First-principles data

RbO₂, (100)-cut slab, ca. 10 Å thick | DFT (PBEsol) | mean density of states in a window of roughly ±0.2 eV centred on E_F 1.973 states/eV per atom
YRuSi (P4/nmm) | optB86b-vdW | mean density of states in a window of roughly ±0.2 eV centred on E_F 0.653 states/eV per atom
(0 0 1)-oriented CoNi₂Sn₄ surface (C2/m), t_film = 10.0 Å | r2SCAN meta-GGA | mean density of states in a window of roughly ±0.2 eV centred on E_F 0.515 states/eV per atom
(1 0 1)-oriented Cr₃Mn₄ surface (I4/mmm), t_film = 8.2 Å | DFT (PBEsol) | mean density of states in a window of roughly ±0.2 eV centred on E_F 1.301 states/eV per atom
Sr2Rh (Fm-3m), (110) surface, 10.2 Å film | HSE06 hybrid DFT | mean density of states in a window of roughly ±0.2 eV centred on E_F 0.657 states/eV per atom
BaAg₂VS₄ (I222) | r2SCAN meta-GGA | mean density of states in a window of roughly ±0.2 eV centred on E_F 0.284 states/eV per atom | spin polarization near E_F 92.54 % | maximum local spin moment 1.076 μB
MgRh5Zn4 (P4/mmm), (110) surface, 4.2 Å film | DFT (PBEsol) | mean density of states in a window of roughly ±0.2 eV centred on E_F 1.631 states/eV per atom
ordered Hf₁.₅Zr₀.₅CN (C2/m) | r2SCAN+SOC | mean density of states in a window of roughly ±0.2 eV centred on E_F 0.225 states/eV per atom
TaNb7 (I4/mmm), (100) surface, 6.9 Å film | r2SCAN meta-GGA (remark: doubtful) | mean density of states in a window of roughly ±0.2 eV centred on E_F 1.188 states/eV per atom
(112̄0)-oriented CaBSi surface (P6̄m2), t_film = 10.6 Å | DFT-LDA | mean density of states in a window of roughly ±0.2 eV centred on E_F 0.436 states/eV per atom
(0 1 0)-oriented Mn₂TiS₄ surface (Cm), t_film = 6.4 Å | DFT-LDA | mean density of states in a window of roughly ±0.2 eV centred on E_F 0.657 states/eV per atom | spin polarization near E_F -18.56 % | maximum local spin moment 2.983 μB
(1 0 0)-oriented Ba₂Sr₃Pd surface (Immm), t_film = 11.0 Å | DFT (PBEsol) | mean density of states in a window of roughly ±0.2 eV centred on E_F 1.170 states/eV per atom